Crystal & Symmetry & Method & Remark & top zone-centre optical mode [1/cm] \\
\hline
Co$_{4}$Ni$_{5}$ & I4/mmm & DFT-PBEsol & without LO-TO splitting & 288 \\
PtPd$_{6}$Au$_{2}$ & C2/m & EAM (force field) & without LO-TO splitting & 192 \\
GaBP2 & P3m1 & PET-OMat-S+D3(BJ) (machine-learned potential) & without LO-TO splitting & 734 \\
Sr$_{2}$CaIn$_{2}$As$_{4}$ & C2/m & DFT-PBEsol & without LO-TO splitting & 221 \\
CaIn$_{2}$SnBi$_{2}$ & Pmc2$_{1}$ & PET-MAD-S 1.6 (machine-learned potential) & doubtful: it relaxed to a cell whose proportions differ from the given one's by over 8%; without LO-TO splitting & 193 \\
Zr$_{2}$VMnGe$_{2}$ & P$\bar{4}$m2 & DFT-PBEsol & doubtful; without LO-TO splitting & 324 \\
ordered In$_{0.5}$Al$_{0.5}$P$_{0.5}$Sb$_{0.5}$ & P2$_{1}$/m & DFT-PBEsol & without LO-TO splitting & 372 \\
CoPtCu & P4mm & EAM (force field) & without LO-TO splitting & 283 \\